Calculated properties

## V₅Ru₂Os(314) (#139)
r2SCAN+rVV10 results
surface energy σ: 3.6 J m-2

## Cu₃In(010) (#59)
r²SCAN results
WF: 4.4 eV

## kesterite Ag₂ZnGeS₄
strained cells' levels (r2SCAN, without spin-orbit coupling) results
hole deformation potential Ξh: 2.4 eV

## AgCoF₆ (#2)
r²SCAN results
atomic volume: 13 A^3/atom

## ordered Mg₀.₅Zn₀.₅S (#115), donors: 5, acceptors: 5, bias: 0.3, share: 32
HSE06's form (at 32% exact exchange) with spin-orbit coupling results
calculated Eg^dir − Eg: 0.00 eV
conduction-band density of states mass md* on the n-type side: 0.25 mₑ

## Ti₂Sn₃ (#64)
r2SCAN+rVV10 results
elastic shear modulus: 54 GPa
Young's modulus (Y): 138 GPa

## Dy₂Cr₂Fe₁₂Al₃(10-10) (#166)
r²SCAN results
surface energy σ: 1.9 J m-2

## Ce₃Th₄O₁₄ (#12)
HSE06 results
calculated band-gap energy: 3.5 eV

## Sc₆GeSe₅(10-1) (#12)
r²SCAN results
WF: 3.1 eV

## CaGa2GeN4 (I-42m)
r²SCAN results
total magnetic moment per atom: 0.0 μB per atom

## tetragonal BaTiO₃(211)
r²SCAN results
surface energy σ: 1.0 J m-2

## LiHgPO₄ (#62)
r2SCANh results
calculated band-gap energy: 3.1 eV